DFT results

Ba2NiPdO6 (space group R3) / PET-OMat-S (machine-learned potential) / C44 40.50 GPa / Poisson's ratio (Voigt–Reuss–Hill average) 0.342 / isotropic aggregate VP 4.402 km/s / transverse wave speed cT in a polycrystalline solid 2.158 km/s / Debye characteristic temperature from elastic data 290.5 K
GaAl4N5 (space group I4/m), [100] axis strained by -4.5%, remaining dimensions unchanged / HSE06+BSE / n(589 nm) with excitonic effects 2.369
BaSrTiRuO6 (space group F-43m), +1.5% [111] uniaxial strain / r²SCAN+D3(BJ) / net magnetization 0.20 Bohr magnetons per atom
ZrSi2-type HfGe2 / WC / average DOS within approximately ±0.2 eV of the Fermi level 0.291 states/eV per atom